DFT results

According to r2SCAN, CoHf₄C₂ (space group #63) has a net magnetization of 0.00 μB/atom.